First-principles data

Crystal  Symmetry  Case  Method  Remark  Result
GaAl5P3Sb3  Pmm2  neutral Ga-on-P antisite (site 2 of 2), 24-atom cell, from the pure elements  DFT-LDA  doubtful: it includes the strain energy of another functional's geometry  formation energy E_f 2.65 eV
CaZn₃Ga  I4mm  Pb_Ga, on 1 of 5 sublattice sites  MS0  doubtful: it includes the strain energy of another functional's geometry  ΔE_sub 0.45 eV
Cd5SSeTe3  R3m  (11-20) surface, 4.4 Å film  DFT (PBEsol)  -  VBM depth below vacuum 5.56 eV
YPt₂Si  Pnma  -  DFT (PBEsol)  -  ΔHf -1.21 eV/atom
Ca₂SnGeSe₄  P2/m  neutral v_Se (next to 3 Ca, 2 Ge and 1 Sn), supercell of 32 atoms  DD-RSH-CAM  -  theoretical widest band gap in the vicinity of the Fermi level 1.232 eV; theoretical E_LUMO − E_HOMO 1.232 eV
HfIrIn  P6̄2m  -  BEEF-vdW  -  DOS within ~0.4 eV of EF 0.482 states/eV per atom
Hf₂PSe₂  R3̄m  sheet, 2 layers thick  r2SCAN+D3(BJ)  -  nearest-neighbor distance averaged over all atoms 2.631 Å; vertical height h between the lowest and highest atoms 15.42 Å; average spacing between adjacent layers 9.228 Å
Y2ZnSn  P21/m  (010) surface, 6.3 Å film  r2SCAN meta-GGA  -  nearest-neighbor distance averaged over all atoms 2.871 Å; film thickness (nucleus to nucleus) 4.593 Å; shortest interatomic distance 2.728 Å
Cs4Mg2Pb2AsP3  Fmm2  -  PET-MAD-S 1.6 (machine-learned potential)  -  volume 33.0 Å^3/atom
Ca₅In  P4/mmm  neutral v_Ca (site 2 of 3), Ca-rich environment, 24 atoms per supercell  HSE06 hybrid DFT  doubtful: it includes the strain energy of another functional's geometry  formation energy E_f 1.39 eV
HfSSe  Cm  sheet, 1L nanosheet  r2SCAN+D3(BJ)  -  CBM depth below vacuum 4.98 eV
SrPdIn(001)  Pnma  d_slab = 8.5 Å  HSE06 hybrid DFT  doubtful: it includes the strain energy of another functional's geometry  surface formation energy 0.84 J m-2